Simulation summary

When the reaction Zr(NMe2)4 → C8H23N4Zr* + H* (by C-H scission; Zr(NMe2)4 = tetrakis(dimethylamido)zirconium) on Cu (111), bare (0.88 nm² surface unit cell) is calculated with RPBE//r²SCAN+rVV10 (remark: not checked against measurements), the E(adsorbed products) − E(separated reactants), with the surface annealed is 1.88 eV. When the gas-phase reaction SiH2Cl2 + HF → SiHFCl2 + H2 is calculated with ωB97M-V//PBE0-D3(BJ), the ΔH_rxn at 298 K is -131.0 kJ/mol, the ΔG (298 K, 1 bar) is -125 kJ/mol, the ΔG (500 K, 1 bar) is -122 kJ/mol and the ΔG (700 K, 1 bar) is -120 kJ/mol.